{"formula": "W(110) with 0.9 Cl per nm² on its terrace", "case": "etch step *WO + *Cl → WOCl(g) (the W is an adatom, and takes Cl from the terrace), 1.13 nm² cell", "xc": "rev-vdW-DF2//r2SCAN+rVV10", "remark": "not checked against measurements; the open-shell product is less sure", "reaction energy to the separated products [eV]": 6.08, "desorption energy of the volatile product [eV]": 5.17, "desorption energy of the gaseous product relative to its most stable adsorbed state found [eV]": 6.63}
{"formula": "reaction SiH* → H* + Si* on Si-terminated hexagonal MoSi2(10-11)", "xc": "optB88-vdW//rev-vdW-DF2", "remark": "not checked against measurements", "ΔE_rxn (species adsorbed separately) [eV]": -0.17}
{"formula": "bare Cu(111)", "case": "reaction C5H7O2* + H2O → Hacac + OH* at a full inhibitor layer of acetylacetone (enol) (bound by Hacac → C5H7O2* + ½ H2; 2.7 per nm²), 1.48 nm² cell", "xc": "RPBE//r2SCAN+rVV10", "remark": "r2SCAN+rVV10 missed its lab check on layers' densities and losses", "overall energy change of reaction from isolated reactants to isolated products [eV]": -0.72}
{"formula": "surface reaction SiH2N(C(CH3)(NCH(CH3)2))(CH(CH3)2)(ads) → SiHN(C(CH3)(NCH(CH3)2))(CH(CH3)2)(ads) + H(ads) on CoSi(100) with Co/Si termination", "xc": "RPBE//rev-vdW-DF2", "remark": "not checked against measurements", "ΔE_rxn (species adsorbed separately) [eV]": 0.14}
{"formula": "NH2- and H-covered AlN(10-10), each outermost Al bearing one NH2 and each outermost N one H", "case": "reaction N-H* + TiCl4 → N-TiCl3* + HCl (first ligand exchange), A = 0.93 nm² per surface cell", "xc": "ωB97M-V//r2SCAN+rVV10", "remark": "not checked against measurements; other bonds change too", "reaction energy after desorption of the gaseous product, relative to the separated reactants [eV]": -0.83, "reaction energy from separated reactants to adsorbed products, before desorption [eV]": -2.32, "desorption energy of the gas-phase product [eV]": 1.48}
{"formula": "the reaction CH2C(O)CHCHCH* + O* → CH2C(O)CHCCH* + OH* on Mo(110)", "xc": "r2SCAN+rVV10//rev-vdW-DF2", "remark": "not checked against measurements", "ΔE_rxn (species adsorbed separately) [eV]": 0.68}
{"formula": "elementary step SiF2CH3* + * → SiFCH3* + F* on Ir(111)", "xc": "optB88-vdW//rev-vdW-DF2", "remark": "not checked against measurements", "ΔE_rxn (species adsorbed separately) [eV]": 1.13}
{"formula": "CHOH* fragmentation step giving CH* + OH* on an Pt(111) slab", "xc": "r2SCAN+rVV10//rev-vdW-DF2", "remark": "not checked against measurements", "ΔE_rxn (species adsorbed separately) [eV]": 0.03}
{"formula": "otherwise clean silicon (001)-(2×1) surface", "case": "reaction BH* → B* + H* (decomposition of an adsorbed fragment; the group's H moves to a surface Si atom that is bonded to its site) bridging neighbouring atoms of two dimers in one row (Si and Si), A = 2.36 nm² per surface cell", "xc": "rev-vdW-DF2//r2SCAN+rVV10", "remark": "not checked against measurements; a state with two lone dangling bonds may have a lower, spin-polarized form; its electronic state is in doubt; the surface rearranged as it relaxed", "reaction energy, E(products) − E(reactants) [eV]": 0.53}
{"formula": "Si0.5Ge0.5(100)-(2×1), with one H on each dimer atom", "case": "reaction Si-H* + Si2H6 → Si-SiH2(SiH3)* + H2, 1.22 nm² cell", "xc": "rev-vdW-DF2//r2SCAN+rVV10", "remark": "not checked against measurements; one random arrangement of the alloy; other bonds change too", "reaction energy to the adsorbed products, relative to the separated reactants [eV]": -0.39, "overall energy change of reaction from isolated reactants to isolated products [eV]": -0.37, "E_des of the gaseous product [eV]": 0.03}
{"formula": "fluorinated monoclinic HfO2(-111), with 18.3 F per nm²", "case": "ligand transfer F* + BCl3 → Cl* + BFCl2, which hands Cl to a top Hf atom (originally bonded to 5 F and 3 O), 1.31 nm² cell", "xc": "HSE06-D3(BJ)//r2SCAN+rVV10", "remark": "not checked against measurements; a surface atom is also pulled from its site; the starting site has a lower form; the surface is metastable, as it has a lower form", "reaction energy from the separated reactants to the adsorbed products, before desorption [eV]": -0.37}
{"formula": "model native oxide of W: a-WO3, 4.1 OH nm⁻²", "case": "reaction [C5H13O2Si]* + Ru(tmm)(CO)3 → [C5H13O2Si]Ru(tmm)(CO)2* + CO (Ru(tmm)(CO)3 = tricarbonyl(trimethylenemethane)ruthenium) at a full inhibitor layer of trimethoxy(propyl)silane (bound by Si(nPr)(OMe)3 + H* → SiC5H13O2* + CH4O; 2.0 per nm²), less one molecule per cell,, A = 1.46 nm² per cell", "xc": "r2SCAN+rVV10", "remark": "not checked against measurements; one patch of a glass that a learned potential made", "reaction energy to the adsorbed products, relative to the separated reactants [eV]": 0.80, "overall energy change of reaction from isolated reactants to isolated products [eV]": 1.03}